| Formula | Space group | Case | Method | Remark | Surface energy per unit area [J m⁻²] |
|---|---|---|---|---|---|
| tetragonal tungsten bronze Ba3Nb5O15 | - | (101) facet | DFT (r2SCAN) | - | 1.03 |
| MgAgAl | Amm2 | (001) facet | DFT (r2SCAN) | - | 0.94 |
| Sc6Se5 | C2/m | (10-1) facet | r²SCAN+rVV10 | - | 0.62 |
| HfIr2 | Cmmm | (201) facet | DFT (r2SCAN) | - | 2.64 |
| ThAl12 | I4/mmm | (211) facet | DFT (r2SCAN) | - | 1.04 |
| Zr4SiN2 | Cmcm | (001) facet | DFT-PBEsol | - | 2.17 |
| Er3Cu3Sb4 | I-43d | (211) facet, a different cut | r²SCAN+rVV10 | may be polar | 1.38 |
| Pd3Pt2 | I4/mmm | (103) facet | DFT-PBEsol | - | 1.94 |
| CoIn3Al8Sb12 | P1 | (111) facet | r²SCAN+rVV10 | perhaps lowered by a distortion | 0.82 |
| Ti2ZnN | P63/mmc | (20-21) facet | DFT-PBEsol | - | 2.00 |
| BaAs2 | Pc | (011) facet | r²SCAN+rVV10 | may be polar | 0.65 |
| Cu3Te2 | P4mm | (100) facet | DFT (r2SCAN) | - | 0.27 |
| Ti3MoIr2 | Cmmm | (131) surface | DFT (r2SCAN) | - | 2.56 |
| MgSn2O3 | Pnma | (001) surface | DFT (r2SCAN) | - | 0.46 |
| W2Al | I4/mmm | (103) surface | DFT (r2SCAN) | - | 2.60 |
| LiZn2AlSe4 | I-42m | (001) facet | DFT (r2SCAN) | - | 0.55 |